First-principles data

GeC (space group #187), free-standing 2D crystal, 1 layer by rev-vdW-DF2 (remark: without LO-TO splitting) → highest optical phonon frequency at Γ 829 1/cm
La8O4Se7S (space group #1) by PBEsol+D3(BJ) (remark: doubtful: it includes the strain energy of another functional's geometry) → ΔE_mix vs. P21/c La2OSe2 and P21/c La2OS2 -0.745 meV/atom